First-principles data

tetragonal Al5 Pd1 Y1 (space group P4/mmm), V_Pd^{×} center, cell size N_atoms = 28
functional: r2SCAN
average nearest-neighbor outward relaxation at the defect site: -0.115 angstrom
maximum change in position of a host atom: 0.116 angstrom

tetragonal Ir9 Pt1 W2 (space group P4/mmm), V_Ir^{×} center (site 1 of 4), cell size N_atoms = 48
functional: r2SCAN
average nearest-neighbor outward relaxation at the defect site: -0.005 angstrom
maximum change in position of a host atom: 0.035 angstrom

orthorhombic Ca1 Mo1 N4 Sr2 (space group Pmn2_1), V_Sr^{×} center, cell size N_atoms = 32
functional: r2SCAN
average nearest-neighbor outward relaxation at the defect site: 0.102 angstrom
maximum change in position of a host atom: 0.309 angstrom

NpCo2 (space group Fd-3m), neutral Np vacancy, 24-atom cell
functional: PBEsol
remark: doubtful
average nearest-neighbor outward relaxation at the defect site: -0.067 angstrom
maximum change in position of a host atom: 0.271 angstrom

hexagonal Ba1 Ca1 Ga2 Si2 (space group P6_3/mmc), V_Si^{×} center, cell size N_atoms = 36
functional: r2SCAN
average nearest-neighbor outward relaxation at the defect site: -0.089 angstrom
maximum change in position of a host atom: 0.175 angstrom

monoclinic Nb3 Ni5 Sb5 (space group C2), Ni_Sb^{×} center (site 2 of 3), cell size N_atoms = 26
functional: r2SCAN
average nearest-neighbor outward relaxation at the defect site: -0.010 angstrom
maximum change in position of a host atom: 0.126 angstrom

tetragonal As1 In4 P1 Sb2 (space group P-4m2), V_P^{×} center, cell size N_atoms = 32
functional: r2SCAN
average nearest-neighbor outward relaxation at the defect site: -0.183 angstrom
maximum change in position of a host atom: 0.235 angstrom

monoclinic Ag4 Al5 Ni1 (space group Pm), V_Al^{×} center (site 4 of 5), cell size N_atoms = 40
functional: PBEsol
average nearest-neighbor outward relaxation at the defect site: -0.052 angstrom
maximum change in position of a host atom: 0.264 angstrom

monoclinic Hg2 Mg1 Te5 Zn2 (space group Cm), Hg_Zn^{×} center (site 1 of 2), cell size N_atoms = 30
functional: r2SCAN
average nearest-neighbor outward relaxation at the defect site: 0.153 angstrom
maximum change in position of a host atom: 0.190 angstrom

TaWS4 (space group P-6m2), neutral W vacancy, 24-atom cell
functional: r²SCAN+D3(BJ)
average nearest-neighbor outward relaxation at the defect site: 0.055 angstrom
maximum change in position of a host atom: 0.106 angstrom

tetragonal Al1 Ca1 Pd1 Si2 (space group I-4m2), V_Si^{×} center, cell size N_atoms = 45
functional: r2SCAN
average nearest-neighbor outward relaxation at the defect site: -0.167 angstrom
maximum change in position of a host atom: 0.491 angstrom

cubic Ag1 Cu2 (space group Fd-3m), V_Cu^{×} center, cell size N_atoms = 24
functional: r2SCAN
average nearest-neighbor outward relaxation at the defect site: -0.072 angstrom
maximum change in position of a host atom: 0.082 angstrom

rhombohedral Cu1 Rh4 Sc3 (space group R-3m), Sc_Rh^{×} center (14-fold site), cell size N_atoms = 32
functional: r2SCAN
average nearest-neighbor outward relaxation at the defect site: 0.035 angstrom
maximum change in position of a host atom: 0.172 angstrom

tetragonal N4 O1 Ti8 (space group P-4m2), V_Ti^{×} center (next to 3 N), cell size N_atoms = 26
functional: r2SCAN
average nearest-neighbor outward relaxation at the defect site: 0.024 angstrom
maximum change in position of a host atom: 0.180 angstrom

monoclinic Nb1 O4 Zr1 (space group C2/m), Zr_Nb^{×} center, cell size N_atoms = 36
functional: r2SCAN
average nearest-neighbor outward relaxation at the defect site: 0.022 angstrom
maximum change in position of a host atom: 0.233 angstrom

MgCoF5 (space group C2/c), neutral Co vacancy, 28-atom cell
functional: r2SCAN
remark: not the ground state
average nearest-neighbor outward relaxation at the defect site: 0.119 angstrom
maximum change in position of a host atom: 0.710 angstrom